DFT results

compound & symmetry & system & functional & result \\
\hline
rutile VO$_2$ & P4$_2$/mnm, No. 136 & - & v2-sregTM & density of states within about 0.4 eV of the Fermi level 0.488 states/eV per atom; spin polarisation near the Fermi level 96.15 %; largest spin moment on one atom 1.056 μB \\
SrRh2Sn2 & Cmme & - & optB88-vdW & density of states within about 0.4 eV of the Fermi level 0.608 states/eV per atom \\
V3B2 & P4/mbm & F substituting for B, 1 in 12 & AM05 & density of states within about 0.4 eV of the Fermi level 0.423 states/eV per atom \\
magnesium vanadium rhodium boride Mg$_2$VRh$_5$B$_2$ & P4/mbm, No. 127 & Ta$_{\mathrm{V}}$, 1 in 4 & r2SCAN+rVV10 & density of states within about 0.4 eV of the Fermi level 0.324 states/eV per atom; spin polarisation near the Fermi level 31.93 %; net spin moment of the cell 2.274 μB; largest spin moment on one atom 1.013 μB \\
intermetallic NbW$_2$ & Fd$\bar{3}$m, No. 227 & - & WC & density of states within about 0.4 eV of the Fermi level 1.017 states/eV per atom \\
barium palladium germanide BaPdGe$_2$ & R$\bar{3}$m, No. 166 & neutral Va$_{\mathrm{Ge}}$, 52-atom cell & BEEF-vdW & density of states within about 0.4 eV of the Fermi level 0.374 states/eV per atom \\
tantalum tungsten molybdenum silicide Ta$_2$WMo$_2$Si$_3$ & C2/c, No. 15 & Ti$_{\mathrm{Ta}}$, 1 in 8 & optB88-vdW & density of states within about 0.4 eV of the Fermi level 0.516 states/eV per atom \\
intermetallic TiPtAuCu & I$\bar{4}$m2, No. 119 & neutral Va$_{\mathrm{Au}}$, 32-atom cell & vdW-DF & density of states within about 0.4 eV of the Fermi level 0.693 states/eV per atom \\
In$_6$As$_5$Sb & P$\bar{1}$, No. 2 & Ge$_{\mathrm{As}}$ (site 2 of 3), 1 in 10 & LDA & density of states within about 0.4 eV of the Fermi level 0.508 states/eV per atom \\
Ti8In2C3N3 & P-3m1 & W substituting for Ti (next to 6 C), 3.12% W & PBEsol & density of states within about 0.4 eV of the Fermi level 0.357 states/eV per atom \\
intermetallic AuAl & Pnma, No. 62 & Fe$_{\mathrm{Au}}$, 12.5% Fe & PBEsol & density of states within about 0.4 eV of the Fermi level 0.312 states/eV per atom; spin polarisation near the Fermi level -14.41 %; largest spin moment on one atom 1.330 μB \\
intermetallic Ti$_2$ZnAl$_3$ & P6$_3$/mmc, No. 194 & - & PBEsol & density of states within about 0.4 eV of the Fermi level 0.674 states/eV per atom \\